Computed values

compound  symmetry  functional  result
Y$_2$CuAu  Fm-3m, #225  r2SCAN meta-GGA  bulk modulus K 86 GPa
NaFeP$_2$O$_6$F$_2$  P2$_1$/c, #14  HSE06 hybrid DFT  highest Fe on-site moment magnitude within atom-centered spheres 4.11 μ_B
ErMn12  I-4m2  r2SCAN meta-GGA  density of states at the Fermi energy 0.34 per eV per atom
Mg$_4$Co  Ibam, #72  r2SCAN meta-GGA  main component V$_{zz}$ of the EFG tensor at Co -2.58 ×10²¹ V/m²; Co-site field-gradient asymmetry parameter 0.04; size of the Co NMR quadrupolar coupling C$_Q$ 26.2 MHz; highest-frequency Co NQR line 5.61 MHz
SrMgAlSn2  I-4m2  r2SCAN meta-GGA  color coordinate L* 79; CIE a* -2; CIELAB b* -2; chroma (C*$_{ab}$) 3
CaBi2ZrO6  R3  r2SCAN shifted to the HSE06 gap + SOC  refractive index for 589 nm light polarised normal to the c axis 2.39; n (E ∥ c, λ = 589 nm) 2.31
Ca$_3$GaN$_3$  Cmce, #64  r2SCAN meta-GGA  hole effective mass along c 1.0 m₀; hole mass along the b-axis 4.1 m₀; hole effective mass along the a axis 5.6 m₀
ZnFeF$_5$  P-1, #2  r2SCAN+U shifted to the HSE06 gap  principal refractive index at 589 nm (axis inclined 53° to c) 1.53; real part of the refractive index at 589 nm with the electric field 49° off the a axis 1.58; real part of the refractive index at 589 nm with the electric field 43° off the a axis 1.59